Compound, Method, Remark, "Reaction energy relative to isolated adsorbed species, without coadsorbate interactions [eV]"
step in which adsorbed CH₃CHC(C)O and adsorbed O react to give adsorbed CH₂CHC(C)O and adsorbed OH on Ru(101̄5), r²SCAN+rVV10//rev-vdW-DF2, not checked against measurements, 0.08
"Mo(110) surface reaction step AlH₃Cl(s) + MoOCl₃(s) → MoHOCl₃(s) + AlH₂Cl(s), with (s) denoting an adsorbed surface species", RPBE//rev-vdW-DF2, this method puts whole depositions too far uphill; a bond is so stretched that an adsorbate may be little more than its pieces, -0.23